DFT results

detailed balance with unit sticking on rev-vdW-DF2 run on CH₂NH(ads) on HfSi(210) (Si-term., b < c < a) (remark: this method missed its lab check on binding energies) finished: lg(k_des/s⁻¹) at T = 200 °C = -1.4, lg(k_des/s⁻¹) at T = 300 °C = 1.9, lg(k_des/s⁻¹) at T = 400 °C = 4.2